First-principles data

ZnInGaO₄ (space group No. 160), point defect Mn_Ga, ordered configuration, charge state 0, spin S = 4/2, n_def = 1 × 10²⁰ cm⁻³ by HSE06 (partly with r2SCAN force constants) + T-matrix and Boltzmann transport (remark: the same calculation in r2SCAN missed its lab check; leaves out scattering by the defect's spin or reorientation; the real, disordered material conducts heat much less well) => phonon thermal conductivity normal to the c-axis at room temperature 27.2 W m⁻¹ K⁻¹, lattice thermal conductivity along the c axis at room temperature 17.6 W m⁻¹ K⁻¹
3C-SiC, point defect Li_Si, charge state -1, 2 unpaired electrons, free-carrier scattering neglected, defect concentration 1 × 10²⁰ cm⁻³ by HSE06 (partly with r2SCAN force constants) + T-matrix and Boltzmann transport (remark: the same calculation in r2SCAN missed its lab check on dopants that give free carriers; leaves out scattering by the defect's spin or reorientation; may not be converged in the phonon mesh; rough, as its electronic state depends on the k-points) => lattice thermal conductivity κL at room temperature in the mass-only approximation for defect scattering 433 W m⁻¹ K⁻¹